CsI in Fm-3m by GGA-PBEsol → shear modulus (Hill average) 4.43 GPa, Young's modulus (Hill average) 11.57 GPa, elastic constant C11 24.92 GPa, elastic constant C12 2.56 GPa, elastic constant C44 2.10 GPa; vs experiment: CsI (CsCl type, Pm-3m): shear modulus = 7.28 GPa (295 K, Hill average of measured single-crystal constants, ultrasonic pulse); CsI (cubic, Pm-3m): Young's modulus = 18 GPa (293 K, polycrystal average from single-crystal data)